Computed values

r2SCAN+U+rVV10 gives CoPd2O6 (P-31m, no. 162) a mean Co spin moment together with the spin it induces in its surroundings of 1 Bohr magnetons.
r2SCAN gives La2ZrAg (P4/mmm, no. 123) an unsigned quadrupole coupling constant (QCC) of Zr of 28.8 MHz, a highest Zr NQR frequency of 8.64 MHz, a V_zz at the Ag nucleus of -1.91 ×10²¹ V/m² and an EFG asymmetry parameter η at the Ag site of 0.00.